Task: estimate the r²SCAN result for AlCu (#187).
Answer: enthalpy of formation -0.14 eV/atom
Experimentally, AlCu (C2/m) has a formation enthalpy of -9.8 kcal/mol (298 K).